First-principles data

CaY2In9 (P4/mmm, no. 123) | r2SCAN meta-GGA | lightness in the CIE L*a*b* color space 90 | colour parameter a* -1 | color parameter b* 3 | C* value in CIELAB color space 3
MgNi2 (P6_3/mmc, no. 194) | r2SCAN meta-GGA | lightness in the CIE L*a*b* color space 84 | colour parameter a* 0.00 | color parameter b* 5 | C* value in CIELAB color space 5